Mg$_{2}$CdHgI$_{8}$ in Pm, #6 by revPBE+D3 -> energy of mixing from MgHgI4 and MgCdI4 in the P21/m structure 0.118 meV/atom